DFT results

Crystal & System & Method & Remark & Segregation energy from an interstitial site in bulk Au (negative if bound) [eV] \\
\hline
oxygen at the Σ5 (310)[001] symmetric tilt grain boundary in fcc gold & minimum-energy interstitial configuration, one solute per 0.54 nm² & r²SCAN & this method missed its lab check; may depend strongly on the coverage & -0.59 \\